Computed values

## Si(111) with one H on each top Si atom, etch step Cl2(g) → Cl (on a further Si) + Cl (on its neighbour Si), with the surface's Si-Si and Si-Si and Si-H parted (the first reaction of Cl2 near the Si-Si back bond of (*Si)3SiH), 1.15 nm² cell
transition-state theory on RPBE//r²SCAN+rVV10 results
remark: r2SCAN+rVV10 missed its lab check on barriers; another bond may react more easily
log10 of the rate of crossing the barrier in s⁻¹ (from the gas at 1 Torr, per free site, 25 °C): -11.3
log10 of the rate of crossing the barrier in s⁻¹ (from the gas at 1 Torr, per free site, 250 °C): -5.4
log10 of the rate of crossing the barrier in s⁻¹ (from the gas at 1 Torr, per free site, 600 °C): -2.2

## amorphous SiO2 surface with an OH density of 4.1 nm⁻², etch step (*O)3SiF + HF(g) → (*O)2SiF2 + *OH (HF breaking the Si-O back bond), at a site where one Si atom starts bonded to F at 1.58, O at 1.60, O at 1.61, O at 1.63 Å, 1.45 nm² cell
transition-state theory on rev-vdW-DF2//r²SCAN+rVV10 results
remark: r2SCAN+rVV10 missed its lab check on barriers; one patch of a glass that a learned potential made; one site of one small amorphous model; the reference surface relaxed to a lower form; the surface is metastable, as it has a lower form
log10 of the rate of crossing the barrier in s⁻¹ (from the gas at 1 Torr, per free site, 25 °C): -10.5
log10 of the rate of crossing the barrier in s⁻¹ (from the gas at 1 Torr, per free site, 250 °C): -5.0
log10 of the rate of crossing the barrier in s⁻¹ (from the gas at 1 Torr, per free site, 600 °C): -1.9
log10 of the rate constant of crossing the barrier in s⁻¹ (from the adsorbed state, 25 °C): -6.9
log10 of the rate constant of crossing the barrier in s⁻¹ (from the adsorbed state, 250 °C): 1.4
log10 of the rate constant of crossing the barrier in s⁻¹ (from the adsorbed state, 600 °C): 5.7